Relaxed structures from a DFT study of an Al vacancy near the interface of pseudomorphic Al0.25Ga0.75N on GaN(0001)

They can include metastable forms and reference structures, such as a clean host or a free molecule. Learned potentials proposed many of the starting structures, and made any amorphous part.

A periodic cell (Al19Ga140N160, charge +4, net moment 1 μB), relaxed in r2SCAN:
319
Lattice="12.7344 0 0 0 11.0283 0 0 0 25.7721" pbc="T T T"
N 3.17 1.836 0.637
N 6.343 1.834 0.695
N 9.532 1.836 0.674
N 12.722 1.836 0.713
N 1.579 4.591 0.722
N 4.761 4.591 0.717
N 7.941 4.591 0.716
N 11.129 4.591 0.721
N 12.722 7.348 0.676
N 3.171 7.352 0.72
N 6.352 7.351 0.673
N 9.536 7.351 0.719
N 1.579 10.109 0.71
N 4.759 10.116 0.695
N 7.946 10.107 0.718
N 11.126 10.105 0.722
Ga 1.585 0.922 1.355
Ga 4.751 0.923 1.355
Ga 7.946 0.92 1.357
Ga 11.12 0.919 1.361
Ga 3.17 3.662 1.359
Ga 6.356 3.67 1.369
Ga 9.536 3.667 1.364
Ga 12.716 3.672 1.375
Ga 1.573 6.437 1.368
Ga 4.769 6.437 1.366
Ga 7.941 6.435 1.363
Ga 11.133 6.434 1.364
Ga 3.171 9.193 1.366
Ga 6.351 9.185 1.356
Ga 9.536 9.186 1.375
Ga 12.72 9.182 1.362
N 1.587 0.921 3.295
N 4.762 0.92 3.294
N 7.948 0.921 3.297
N 11.132 0.92 3.301
N 3.175 3.67 3.297
N 6.357 3.673 3.304
N 9.541 3.674 3.303
N 12.726 3.675 3.309
N 1.583 6.433 3.304
N 4.768 6.432 3.303
N 7.947 6.433 3.302
N 11.136 6.434 3.304
N 3.176 9.191 3.302
N 6.355 9.189 3.297
N 9.54 9.19 3.311
N 12.727 9.188 3.301
Ga 6.357 1.836 3.948
Ga 9.541 1.837 3.949
Ga 12.727 1.836 3.946
Ga 1.585 4.594 3.947
Ga 4.766 4.593 3.947
Ga 7.951 4.595 3.947
Ga 11.133 4.595 3.948
Ga 3.176 7.353 3.947
Ga 6.359 7.353 3.95
Ga 9.542 7.351 3.948
Ga 1.584 10.11 3.946
Ga 4.767 10.111 3.946
Ga 7.948 10.11 3.946
Ga 11.135 10.109 3.946
Ga 3.175 1.837 3.952
Ga 12.726 7.352 3.952
N -0.001 1.837 5.895
N 3.182 1.838 5.899
N 6.363 1.837 5.896
N 9.547 1.838 5.897
N 1.591 4.595 5.896
N 4.772 4.595 5.896
N 7.955 4.595 5.896
N 11.14 4.596 5.895
N 3.181 7.354 5.896
N 6.364 7.355 5.897
N 9.548 7.352 5.896
N 12.732 7.353 5.898
N 1.59 10.111 5.895
N 4.772 10.112 5.896
N 7.955 10.111 5.896
N 11.14 10.11 5.894
Ga 1.589 0.92 6.532
Ga 4.773 0.919 6.534
Ga 7.956 0.92 6.531
Ga 11.141 0.919 6.529
Ga 3.181 3.676 6.532
Ga 6.365 3.676 6.531
Ga 9.549 3.677 6.529
Ga 12.732 3.676 6.529
Ga 1.589 6.434 6.529
Ga 4.772 6.434 6.528
Ga 7.957 6.434 6.528
Ga 11.14 6.433 6.53
Ga 3.181 9.192 6.531
Ga 6.364 9.193 6.531
Ga 9.549 9.191 6.529
Ga 12.732 9.192 6.529
N 1.596 0.921 8.491
N 4.778 0.921 8.495
N 7.962 0.922 8.49
N 11.147 0.92 8.485
N 0.003 3.677 8.487
N 3.185 3.676 8.491
N 6.37 3.676 8.492
N 9.555 3.678 8.485
N 1.594 6.435 8.486
N 4.777 6.435 8.484
N 7.963 6.435 8.484
N 11.146 6.435 8.486
N 0.003 9.193 8.486
N 3.187 9.194 8.492
N 6.368 9.194 8.49
N 9.555 9.193 8.488
Ga 0.002 1.84 9.11
Ga 3.187 1.84 9.114
Ga 6.372 1.838 9.115
Ga 9.558 1.841 9.107
Ga 1.593 4.598 9.11
Ga 4.778 4.599 9.107
Ga 7.967 4.598 9.107
Ga 11.146 4.598 9.111
Ga 0.002 7.355 9.109
Ga 3.186 7.352 9.108
Ga 6.372 7.352 9.104
Ga 9.556 7.353 9.109
Ga 1.592 10.111 9.111
Ga 4.779 10.112 9.116
Ga 7.964 10.111 9.108
Ga 11.148 10.113 9.112
N 0.009 1.839 11.077
N 3.194 1.84 11.091
N 6.377 1.837 11.094
N 9.566 1.841 11.072
N 1.598 4.6 11.078
N 4.782 4.603 11.075
N 7.975 4.6 11.073
N 11.151 4.598 11.078
N 0.007 7.358 11.072
N 3.19 7.353 11.076
N 6.377 7.354 11.068
N 9.561 7.352 11.075
N 1.595 10.114 11.079
N 4.784 10.114 11.096
N 7.969 10.112 11.075
N 11.155 10.116 11.08
Ga 1.593 0.919 11.691
Ga 4.783 0.924 11.695
Ga 7.984 0.919 11.684
Ga 11.155 0.923 11.7
Ga 0.006 3.676 11.688
Ga 3.19 3.688 11.685
Ga 6.38 3.69 11.669
Ga 9.564 3.678 11.695
Ga 1.594 6.439 11.691
Ga 4.785 6.442 11.688
Ga 7.971 6.438 11.691
Ga 11.153 6.436 11.695
Ga 0.006 9.191 11.699
Ga 3.181 9.189 11.679
Ga 6.385 9.186 11.683
Ga 9.565 9.191 11.682
N 6.387 3.695 13.638
N 9.568 9.194 13.645
N 1.631 0.937 13.675
N 4.761 0.942 13.74
N 8.023 0.937 13.669
N 11.138 0.941 13.683
N 9.568 3.643 13.672
N 0.011 3.669 13.656
N 3.193 3.66 13.668
N 1.568 6.457 13.668
N 4.818 6.462 13.666
N 7.945 6.456 13.667
N 11.187 6.452 13.671
N 0.015 9.162 13.681
N 3.18 9.188 13.654
N 6.39 9.152 13.667
Al 3.163 1.868 14.206
Ga 6.431 1.868 14.199
Ga 4.793 4.611 14.243
Al 6.386 7.347 14.247
Ga 4.788 10.063 14.206
Ga 0.018 1.838 14.283
Al 9.584 1.845 14.256
Ga 1.59 4.608 14.253
Ga 7.988 4.607 14.257
Ga 11.157 4.6 14.267
Ga 3.188 7.344 14.26
Al 0.008 7.357 14.254
Ga 9.569 7.356 14.26
Ga 1.596 10.117 14.274
Ga 7.984 10.107 14.255
Ga 11.155 10.113 14.267
N 9.585 1.84 16.168
N 3.193 1.867 16.163
N 6.41 1.886 16.241
N 1.566 4.584 16.229
N 4.832 4.589 16.22
N 7.95 4.58 16.234
N 11.195 4.574 16.242
N 0.01 7.361 16.163
N 3.193 7.389 16.239
N 6.383 7.357 16.158
N 9.567 7.393 16.233
N 8.005 10.095 16.236
N 11.124 10.097 16.243
N 0.057 1.861 16.29
N 1.64 10.114 16.276
N 4.757 10.08 16.252
Ga 4.804 0.926 16.363
Ga 8.011 0.914 16.799
Ga 11.171 0.918 16.83
Al 0.016 3.677 16.83
Ga 3.201 3.706 16.77
Al 6.388 3.701 16.796
Ga 9.573 3.675 16.821
Ga 1.585 6.442 16.811
Ga 4.797 6.447 16.809
Ga 7.978 6.441 16.807
Ga 11.157 6.436 16.82
Ga 0 9.187 16.818
Al 3.182 9.18 16.813
Ga 6.401 9.178 16.801
Al 9.569 9.188 16.822
Ga 1.66 0.931 16.855
N 0.005 3.664 18.739
N 6.377 3.699 18.708
N 3.187 3.94 18.698
N 3.164 9.163 18.723
N 9.553 9.197 18.725
N 8.03 0.928 18.778
N 11.162 0.933 18.804
N 9.559 3.63 18.794
N 11.171 6.447 18.789
N 1.536 6.464 18.788
N 4.828 6.476 18.79
N 7.947 6.46 18.779
N 6.387 9.154 18.781
N 12.723 9.154 18.791
N 1.762 0.964 18.969
Al 9.617 1.841 19.399
Ga 1.531 4.62 19.408
Ga 4.825 4.63 19.407
Ga 8.012 4.638 19.402
Ga 11.143 4.601 19.408
Ga 3.164 7.285 19.401
Al 6.407 7.323 19.395
Al 12.706 7.346 19.399
Ga 9.566 7.366 19.403
Ga 7.989 10.098 19.418
Ga 11.131 10.104 19.415
Ga 12.712 1.883 19.472
Ga 6.698 2.035 19.486
Ga 4.76 9.744 19.497
Ga 1.569 9.978 19.459
N 2.974 1.244 19.6
N 3.01 1.434 20.859
N 9.517 1.834 21.281
N 6.337 1.877 21.324
N 7.907 4.567 21.349
N 12.703 7.338 21.284
N 6.367 7.35 21.278
N 12.67 1.881 21.393
N 1.526 4.57 21.356
N 4.802 4.575 21.35
N 11.157 4.569 21.36
N 3.17 7.375 21.354
N 9.537 7.384 21.356
N 1.583 10.03 21.375
N 4.73 10.051 21.351
N 7.978 10.087 21.359
N 11.086 10.085 21.364
Ga 4.788 0.876 21.902
Ga 1.431 0.842 21.989
Ga 7.977 0.895 22.004
Ga 11.076 0.906 22.006
Al 6.359 3.694 22.002
Ga 9.537 3.664 21.988
Al 12.692 3.676 22.011
Ga 7.955 6.429 21.99
Ga 11.12 6.423 21.99
Ga 1.54 6.473 21.996
Ga 4.793 6.481 21.994
Ga 12.67 9.145 22.006
Al 3.143 9.159 22.013
Ga 6.399 9.157 22.01
Al 9.539 9.175 21.988
Ga 3.161 3.966 22.062
N 4.698 0.947 23.826
N 1.607 0.936 23.889
N 7.966 0.937 23.924
N 11.081 0.933 23.936
N 3.165 3.636 23.907
N 9.531 3.631 23.924
N 6.35 3.672 23.861
N 12.713 3.676 23.877
N 1.54 6.449 23.927
N 4.796 6.448 23.923
N 7.906 6.449 23.925
N 11.159 6.449 23.929
N 6.348 9.149 23.928
N 12.712 9.144 23.935
N 3.165 9.181 23.869
N 9.53 9.187 23.865
Al 3.158 1.828 24.529
Ga 6.341 1.841 24.538
Ga 4.749 10.104 24.539
Al 9.529 1.84 24.568
Ga 12.703 1.844 24.558
Ga 1.54 4.598 24.577
Ga 4.789 4.597 24.573
Ga 7.947 4.592 24.559
Ga 11.119 4.594 24.563
Ga 3.167 7.348 24.567
Al 6.357 7.348 24.568
Al 12.71 7.347 24.57
Ga 9.535 7.355 24.558
Ga 1.573 10.094 24.557
Ga 7.952 10.101 24.563
Ga 11.113 10.1 24.565

A periodic cell (Al19Ga140N160, charge +2, net moment 1 μB), relaxed in r2SCAN:
319
Lattice="12.7344 0 0 0 11.0283 0 0 0 25.7721" pbc="T T T"
N 3.196 1.847 0.638
N 0.021 1.843 0.683
N 6.377 1.847 0.699
N 9.568 1.845 0.658
N 1.607 4.599 0.689
N 4.785 4.602 0.699
N 7.972 4.603 0.712
N 11.161 4.6 0.702
N 0.013 7.362 0.653
N 3.194 7.366 0.703
N 6.378 7.362 0.665
N 9.564 7.361 0.707
N 1.605 10.125 0.683
N 4.782 10.123 0.691
N 7.972 10.116 0.708
N 11.154 10.116 0.697
Ga 1.612 0.931 1.336
Ga 4.78 0.932 1.338
Ga 7.978 0.93 1.339
Ga 11.154 0.928 1.334
Ga 0.016 3.681 1.343
Ga 3.195 3.676 1.338
Ga 9.566 3.677 1.342
Ga 1.597 6.443 1.334
Ga 4.79 6.446 1.341
Ga 7.966 6.446 1.345
Ga 11.161 6.444 1.339
Ga 0.013 9.194 1.333
Ga 3.192 9.203 1.345
Ga 6.375 9.195 1.34
Ga 6.379 3.685 1.351
Ga 9.563 9.197 1.352
N 1.601 0.925 3.284
N 4.778 0.926 3.287
N 7.966 0.926 3.289
N 11.149 0.925 3.285
N 0.008 3.679 3.29
N 3.189 3.677 3.286
N 6.372 3.681 3.296
N 9.558 3.679 3.291
N 1.596 6.437 3.285
N 4.781 6.438 3.289
N 7.962 6.44 3.294
N 11.151 6.438 3.289
N 0.008 9.194 3.284
N 3.188 9.197 3.291
N 6.37 9.194 3.289
N 9.557 9.196 3.298
Ga 0.007 1.841 3.932
Ga 3.189 1.843 3.938
Ga 6.372 1.842 3.934
Ga 9.557 1.842 3.936
Ga 1.598 4.599 3.932
Ga 4.779 4.6 3.934
Ga 7.965 4.6 3.934
Ga 11.149 4.599 3.932
Ga 0.006 7.356 3.934
Ga 3.188 7.356 3.931
Ga 6.371 7.357 3.938
Ga 9.557 7.356 3.935
Ga 1.596 10.114 3.932
Ga 4.779 10.115 3.934
Ga 7.963 10.114 3.933
Ga 11.15 10.114 3.931
N 0 1.838 5.886
N 3.183 1.839 5.89
N 6.365 1.839 5.888
N 9.55 1.838 5.889
N 1.592 4.596 5.886
N 4.774 4.596 5.888
N 7.958 4.596 5.889
N 11.143 4.595 5.886
N 0.001 7.353 5.887
N 3.183 7.353 5.886
N 6.365 7.354 5.891
N 9.55 7.352 5.889
N 1.591 10.111 5.886
N 4.774 10.111 5.888
N 7.957 10.11 5.888
N 11.143 10.11 5.886
Ga 1.59 0.919 6.527
Ga 4.774 0.919 6.528
Ga 7.956 0.92 6.526
Ga 11.142 0.919 6.525
Ga 0 3.677 6.525
Ga 3.182 3.677 6.527
Ga 6.365 3.677 6.528
Ga 9.55 3.677 6.525
Ga 1.592 6.433 6.526
Ga 4.773 6.434 6.528
Ga 7.957 6.434 6.526
Ga 11.142 6.433 6.524
Ga -0.001 9.191 6.525
Ga 3.182 9.19 6.527
Ga 6.365 9.192 6.527
Ga 9.549 9.191 6.525
N 1.584 0.915 8.485
N 4.767 0.916 8.486
N 7.949 0.917 8.484
N 11.135 0.916 8.482
N 3.177 3.673 8.486
N 6.358 3.673 8.489
N 9.543 3.674 8.484
N 12.729 3.673 8.485
N 1.587 6.429 8.485
N 4.767 6.43 8.487
N 7.95 6.431 8.485
N 11.136 6.429 8.482
N 3.177 9.187 8.488
N 6.357 9.188 8.486
N 9.542 9.188 8.485
N 12.727 9.186 8.483
Ga 3.175 1.835 9.117
Ga 6.357 1.835 9.12
Ga 9.541 1.835 9.114
Ga 12.725 1.834 9.116
Ga 1.587 4.592 9.119
Ga 4.766 4.593 9.122
Ga 7.951 4.593 9.118
Ga 11.135 4.592 9.116
Ga 3.176 7.348 9.122
Ga 6.358 7.35 9.118
Ga 9.543 7.347 9.114
Ga 12.728 7.347 9.114
Ga 1.583 10.105 9.117
Ga 4.768 10.108 9.121
Ga 7.948 10.107 9.117
Ga 11.135 10.106 9.114
N 3.168 1.831 11.08
N 6.348 1.831 11.087
N 9.533 1.831 11.074
N 12.719 1.83 11.08
N 1.585 4.587 11.085
N 4.759 4.589 11.089
N 7.946 4.59 11.083
N 11.13 4.588 11.08
N 3.172 7.344 11.089
N 6.351 7.348 11.08
N 9.538 7.342 11.076
N 12.725 7.342 11.075
N 1.577 10.101 11.081
N 4.762 10.108 11.087
N 7.939 10.105 11.082
N 11.131 10.102 11.077
Ga 1.575 0.911 11.703
Ga 4.756 0.916 11.717
Ga 7.941 0.915 11.711
Ga 11.123 0.912 11.704
Ga 3.171 3.664 11.718
Ga 6.353 3.67 11.707
Ga 9.537 3.668 11.707
Ga 12.723 3.669 11.702
Ga 1.579 6.424 11.714
Ga 4.764 6.426 11.718
Ga 7.943 6.43 11.709
Ga 11.13 6.426 11.706
Ga 3.17 9.185 11.706
Ga 6.349 9.184 11.715
Ga 9.534 9.183 11.693
Ga 12.719 9.178 11.705
N 9.525 9.181 13.648
N 1.593 0.92 13.674
N 4.712 0.935 13.7
N 7.958 0.932 13.685
N 11.085 0.926 13.675
N 3.168 3.618 13.7
N 9.534 3.634 13.676
N 6.347 3.668 13.672
N 12.726 3.664 13.666
N 1.55 6.43 13.69
N 4.788 6.436 13.695
N 7.907 6.447 13.679
N 11.157 6.438 13.674
N 12.713 9.136 13.676
N 3.167 9.185 13.671
N 6.337 9.153 13.691
Al 3.137 1.814 14.278
Ga 6.339 1.832 14.295
Al 9.524 1.831 14.265
Ga 12.708 1.82 14.274
Ga 1.585 4.577 14.297
Ga 4.755 4.582 14.298
Ga 7.946 4.593 14.28
Ga 11.128 4.584 14.28
Ga 3.167 7.344 14.289
Al 6.348 7.348 14.278
Ga 9.535 7.343 14.277
Al 12.719 7.332 14.269
Ga 1.562 10.097 14.276
Ga 4.753 10.113 14.299
Ga 7.937 10.101 14.282
Ga 11.118 10.094 14.271
N 3.088 1.788 16.214
N 9.511 1.831 16.166
N 12.694 1.848 16.248
N 7.916 4.578 16.245
N 11.172 4.556 16.247
N 12.727 7.315 16.17
N 6.342 7.357 16.184
N 9.54 7.375 16.242
N 7.961 10.086 16.249
N 11.082 10.069 16.233
N 6.314 1.87 16.287
N 1.58 4.538 16.293
N 4.774 4.552 16.291
N 3.167 7.388 16.26
N 1.581 10.068 16.25
N 4.711 10.128 16.297
Ga 7.933 0.914 16.838
Ga 11.086 0.896 16.823
Al 12.726 3.648 16.833
Al 6.367 3.683 16.847
Ga 9.54 3.663 16.834
Ga 1.582 6.412 16.845
Ga 4.761 6.434 16.843
Ga 7.94 6.439 16.84
Ga 11.133 6.415 16.838
Ga 12.691 9.145 16.825
Al 3.152 9.193 16.838
Ga 6.338 9.196 16.848
Al 9.522 9.175 16.831
Ga 1.499 0.865 16.904
Ga 4.693 0.965 16.855
Ga 3.183 3.59 16.854
N 0.041 3.597 18.728
N 6.411 3.715 18.74
N 3.129 9.242 18.734
N 9.516 9.181 18.726
N 7.961 0.945 18.803
N 11.073 0.906 18.781
N 9.562 3.634 18.796
N 1.586 6.375 18.812
N 11.18 6.42 18.799
N 4.788 6.461 18.808
N 7.912 6.482 18.801
N 12.7 9.106 18.783
N 6.298 9.22 18.814
N 4.572 1.205 18.954
N 3.332 3.369 18.953
Ga 0.021 1.729 19.325
Ga 1.505 10.17 19.328
Al 9.549 1.839 19.4
Ga 6.433 1.93 19.447
Ga 1.577 4.512 19.444
Ga 4.883 4.633 19.447
Ga 8 4.631 19.413
Ga 11.166 4.56 19.403
Al 0.005 7.312 19.4
Ga 3.162 7.369 19.414
Al 6.356 7.389 19.406
Ga 9.556 7.354 19.404
Ga 4.686 10.134 19.448
Ga 7.947 10.113 19.414
Ga 11.107 10.077 19.39
N 3.575 2.071 19.559
N 3.352 1.941 20.964
N 9.578 1.848 21.284
N 0.039 1.873 21.29
N 0.02 7.353 21.282
N 6.382 7.379 21.288
N 1.637 10.121 21.292
N 11.119 10.092 21.344
N 6.42 1.911 21.373
N 1.587 4.575 21.364
N 4.86 4.617 21.372
N 7.959 4.598 21.363
N 11.206 4.574 21.351
N 3.193 7.412 21.358
N 9.57 7.396 21.357
N 4.747 10.118 21.367
N 8.004 10.104 21.362
Ga 1.582 0.912 21.896
Ga 4.855 0.932 21.94
Ga 3.233 3.745 21.94
Ga 0.001 9.186 21.95
Ga 8.012 0.928 21.985
Ga 11.153 0.918 21.951
Al 0.019 3.672 21.956
Al 6.415 3.709 21.998
Ga 9.578 3.678 21.975
Ga 11.163 6.439 21.969
Ga 1.597 6.455 21.974
Ga 4.803 6.484 21.985
Ga 7.972 6.458 21.977
Al 3.184 9.21 21.96
Ga 6.39 9.197 21.98
Al 9.563 9.193 21.971
N 1.673 0.965 23.836
N 0.019 3.678 23.837
N 3.192 9.204 23.839
N 8.015 0.95 23.925
N 11.135 0.949 23.899
N 4.752 0.965 23.871
N 3.21 3.635 23.87
N 9.571 3.646 23.92
N 6.392 3.694 23.869
N 1.574 6.458 23.914
N 4.823 6.47 23.924
N 7.937 6.469 23.923
N 11.195 6.461 23.915
N 0.022 9.164 23.897
N 6.377 9.167 23.92
N 9.566 9.2 23.855
Al 9.576 1.849 24.541
Ga 0.024 1.853 24.512
Al 3.208 1.853 24.523
Ga 6.391 1.86 24.532
Ga 1.603 4.596 24.518
Ga 4.802 4.608 24.532
Ga 7.982 4.611 24.544
Ga 11.167 4.602 24.531
Al 0.015 7.362 24.535
Ga 3.194 7.371 24.535
Al 6.383 7.367 24.549
Ga 9.568 7.367 24.536
Ga 1.613 10.122 24.512
Ga 4.78 10.121 24.521
Ga 7.981 10.116 24.54
Ga 11.155 10.115 24.526

A periodic cell (Al19Ga140N160, charge +1, net moment 2 μB), relaxed in r2SCAN:
319
Lattice="12.7344 0 0 0 11.0283 0 0 0 25.7721" pbc="T T T"
N 3.186 1.86 0.647
N 0.008 1.856 0.694
N 6.365 1.856 0.696
N 9.555 1.856 0.66
N 1.592 4.615 0.708
N 4.778 4.616 0.712
N 7.96 4.613 0.715
N 11.148 4.613 0.71
N 0.001 7.377 0.662
N 3.185 7.38 0.71
N 6.369 7.374 0.667
N 9.553 7.372 0.71
N 1.596 10.138 0.688
N 4.773 10.136 0.687
N 7.963 10.127 0.706
N 11.143 10.127 0.701
Ga 1.602 0.943 1.336
Ga 4.771 0.942 1.335
Ga 7.965 0.94 1.334
Ga 11.142 0.939 1.334
Ga 0.002 3.692 1.349
Ga 3.185 3.69 1.339
Ga 6.369 3.692 1.35
Ga 9.554 3.687 1.341
Ga 1.587 6.46 1.339
Ga 4.782 6.46 1.342
Ga 7.955 6.456 1.343
Ga 11.15 6.456 1.341
Ga 0.004 9.208 1.334
Ga 3.185 9.218 1.343
Ga 6.365 9.208 1.334
Ga 9.553 9.209 1.349
N 1.595 0.932 3.288
N 4.772 0.932 3.287
N 7.96 0.932 3.288
N 11.143 0.931 3.288
N 0.001 3.685 3.297
N 3.184 3.684 3.29
N 6.367 3.686 3.298
N 9.552 3.684 3.293
N 1.59 6.446 3.292
N 4.776 6.446 3.294
N 7.957 6.446 3.295
N 11.146 6.445 3.293
N 0.003 9.201 3.287
N 3.183 9.204 3.292
N 6.364 9.201 3.288
N 9.552 9.202 3.298
Ga 0.001 1.847 3.934
Ga 3.184 1.849 3.938
Ga 6.367 1.847 3.933
Ga 9.552 1.847 3.935
Ga 1.593 4.606 3.933
Ga 4.775 4.606 3.934
Ga 7.96 4.605 3.934
Ga 11.143 4.605 3.934
Ga 0.001 7.364 3.936
Ga 3.183 7.364 3.932
Ga 6.367 7.364 3.937
Ga 9.552 7.362 3.934
Ga 1.592 10.121 3.933
Ga 4.775 10.121 3.933
Ga 7.957 10.12 3.931
Ga 11.145 10.12 3.932
N 0 1.839 5.888
N 3.182 1.84 5.89
N 6.365 1.839 5.888
N 9.55 1.839 5.889
N 1.591 4.597 5.888
N 4.773 4.597 5.888
N 7.957 4.596 5.889
N 11.142 4.596 5.889
N 0 7.354 5.89
N 3.182 7.355 5.888
N 6.365 7.354 5.89
N 9.55 7.353 5.889
N 1.591 10.112 5.888
N 4.773 10.112 5.888
N 7.957 10.111 5.886
N 11.143 10.111 5.886
Ga 1.59 0.92 6.529
Ga 4.774 0.92 6.529
Ga 7.957 0.92 6.526
Ga 11.142 0.92 6.527
Ga 0 3.677 6.528
Ga 3.182 3.678 6.529
Ga 6.365 3.677 6.528
Ga 9.55 3.677 6.527
Ga 1.591 6.434 6.528
Ga 4.773 6.434 6.527
Ga 7.957 6.434 6.526
Ga 11.142 6.434 6.527
Ga -0.001 9.191 6.527
Ga 3.182 9.191 6.529
Ga 6.365 9.192 6.527
Ga 9.549 9.191 6.525
N 1.589 0.911 8.485
N 4.771 0.911 8.485
N 7.954 0.913 8.483
N 11.141 0.912 8.483
N -0.001 3.668 8.487
N 3.18 3.668 8.485
N 6.362 3.668 8.487
N 9.549 3.67 8.483
N 1.59 6.423 8.485
N 4.771 6.424 8.484
N 7.955 6.425 8.482
N 11.141 6.425 8.484
N 3.18 9.181 8.488
N 6.362 9.182 8.483
N 9.548 9.183 8.483
N 12.732 9.182 8.483
Ga 3.18 1.83 9.121
Ga 6.362 1.829 9.123
Ga 9.548 1.83 9.116
Ga 12.732 1.829 9.122
Ga 1.591 4.585 9.126
Ga 4.769 4.586 9.124
Ga 7.956 4.587 9.119
Ga 11.14 4.586 9.121
Ga 3.181 7.341 9.123
Ga 6.362 7.342 9.117
Ga 9.548 7.342 9.117
Ga 12.733 7.342 9.119
Ga 1.587 10.102 9.121
Ga 4.773 10.102 9.123
Ga 7.954 10.101 9.116
Ga 11.141 10.101 9.118
N 3.178 1.821 11.079
N 6.359 1.82 11.084
N 9.547 1.822 11.072
N 12.732 1.82 11.083
N 1.594 4.575 11.088
N 4.764 4.577 11.086
N 7.955 4.579 11.079
N 11.141 4.578 11.082
N 0 7.332 11.077
N 3.179 7.33 11.085
N 6.359 7.332 11.074
N 9.547 7.332 11.075
N 1.585 10.095 11.081
N 4.771 10.096 11.083
N 7.951 10.093 11.073
N 11.142 10.094 11.077
Ga 1.59 0.902 11.718
Ga 4.765 0.904 11.724
Ga 7.955 0.902 11.708
Ga 11.137 0.903 11.712
Ga -0.001 3.658 11.714
Ga 3.179 3.65 11.731
Ga 6.36 3.662 11.708
Ga 9.547 3.658 11.712
Ga 1.587 6.411 11.722
Ga 4.771 6.412 11.722
Ga 7.953 6.417 11.712
Ga 11.14 6.416 11.713
Ga 3.177 9.171 11.703
Ga 6.363 9.169 11.71
Ga 9.545 9.172 11.697
Ga 12.73 9.169 11.713
N 9.542 9.166 13.647
N 1.616 0.91 13.686
N 4.729 0.915 13.696
N 7.984 0.913 13.67
N 11.109 0.914 13.677
N 0.004 3.65 13.674
N 3.178 3.598 13.707
N 9.547 3.619 13.675
N 6.355 3.659 13.662
N 1.559 6.412 13.693
N 4.797 6.415 13.693
N 7.923 6.428 13.675
N 11.169 6.425 13.677
N 6.361 9.125 13.671
N 12.729 9.125 13.678
N 3.171 9.162 13.655
Al 3.164 1.797 14.314
Ga 6.365 1.818 14.283
Al 9.544 1.816 14.268
Ga 12.732 1.807 14.296
Ga 1.599 4.559 14.319
Ga 4.761 4.56 14.316
Ga 7.954 4.573 14.287
Ga 11.14 4.57 14.29
Ga 3.177 7.325 14.294
Al 6.361 7.323 14.277
Ga 9.546 7.328 14.284
Al 12.73 7.32 14.276
Ga 1.581 10.085 14.287
Ga 4.77 10.076 14.279
Ga 7.951 10.085 14.282
Ga 11.133 10.082 14.279
N 9.542 1.816 16.162
N 6.364 1.858 16.235
N 7.923 4.553 16.248
N 0.001 7.309 16.174
N 6.357 7.315 16.174
N 9.547 7.359 16.245
N 4.736 10.049 16.229
N 7.979 10.066 16.242
N 11.099 10.06 16.237
N 3.141 1.766 16.254
N 12.727 1.837 16.265
N 1.589 4.523 16.306
N 4.773 4.525 16.304
N 11.18 4.546 16.253
N 3.176 7.358 16.258
N 1.604 10.055 16.253
Ga 4.776 0.878 16.83
Ga 7.958 0.9 16.84
Ga 11.113 0.888 16.833
Ga 9.548 3.644 16.84
Ga 7.949 6.412 16.847
Ga 11.143 6.406 16.848
Ga 12.712 9.141 16.834
Al 3.176 9.166 16.833
Ga 6.359 9.153 16.841
Al 9.538 9.162 16.836
Ga 1.543 0.853 16.949
Al 0.001 3.641 16.852
Ga 3.183 3.569 16.925
Al 6.368 3.65 16.851
Ga 1.587 6.401 16.857
Ga 4.771 6.408 16.855
N 5.003 0.786 18.719
N 0.024 3.618 18.746
N 6.377 3.676 18.746
N 3.15 9.211 18.727
N 9.541 9.167 18.728
N 8.028 0.926 18.797
N 11.098 0.91 18.789
N 9.559 3.624 18.8
N 1.564 6.413 18.819
N 4.79 6.442 18.818
N 7.927 6.435 18.806
N 11.183 6.424 18.808
N 6.371 9.117 18.798
N 12.717 9.126 18.79
N 3.192 3.512 19.054
Ga 0.025 1.754 19.344
Ga 1.547 10.18 19.326
Al 9.565 1.831 19.405
Ga 6.421 1.852 19.41
Ga 7.975 4.588 19.414
Ga 11.15 4.565 19.412
Al 6.375 7.339 19.41
Ga 9.553 7.343 19.407
Al 12.733 7.339 19.407
Ga 3.163 7.367 19.417
Ga 4.766 10.062 19.405
Ga 7.96 10.096 19.397
Ga 11.12 10.082 19.393
Ga 1.537 4.579 19.477
Ga 4.849 4.613 19.468
N 3.364 2.232 19.675
N 3.211 2.065 21.077
N 0.013 1.899 21.308
N 9.562 1.858 21.293
N 0 7.388 21.292
N 6.374 7.383 21.297
N 1.635 10.16 21.298
N 6.388 1.916 21.357
N 1.537 4.635 21.406
N 4.837 4.635 21.4
N 7.937 4.597 21.369
N 11.179 4.593 21.364
N 3.18 7.429 21.367
N 9.555 7.405 21.363
N 4.736 10.129 21.352
N 7.994 10.111 21.357
N 11.107 10.108 21.35
Ga 1.59 0.971 21.901
Ga 4.798 0.965 21.898
Ga 0 9.223 21.949
Al 3.179 9.235 21.949
Ga 7.981 0.938 21.97
Ga 11.14 0.935 21.955
Al 6.387 3.708 21.991
Ga 9.556 3.686 21.977
Al 12.727 3.698 21.974
Ga 3.187 3.815 21.999
Ga 1.574 6.497 21.991
Ga 4.792 6.499 21.99
Ga 7.959 6.459 21.978
Ga 11.151 6.458 21.973
Ga 6.374 9.213 21.969
Al 9.551 9.206 21.967
N 3.179 9.224 23.838
N 1.653 0.986 23.855
N 4.727 0.984 23.858
N 7.997 0.963 23.92
N 11.119 0.964 23.908
N 0 3.696 23.858
N 3.188 3.674 23.92
N 6.373 3.705 23.872
N 9.555 3.659 23.927
N 1.559 6.486 23.935
N 4.81 6.49 23.935
N 7.925 6.479 23.929
N 11.183 6.478 23.924
N 0.011 9.185 23.903
N 6.365 9.181 23.919
N 9.554 9.213 23.857
Ga 0.009 1.867 24.518
Al 3.191 1.875 24.527
Ga 6.368 1.868 24.518
Al 9.557 1.86 24.537
Ga 1.58 4.625 24.537
Ga 4.792 4.629 24.542
Ga 7.963 4.619 24.542
Ga 11.148 4.617 24.536
Al 0.001 7.386 24.54
Ga 3.184 7.394 24.537
Al 6.371 7.383 24.546
Ga 9.554 7.38 24.535
Ga 1.602 10.146 24.51
Ga 4.767 10.144 24.506
Ga 7.967 10.13 24.532
Ga 11.142 10.131 24.524
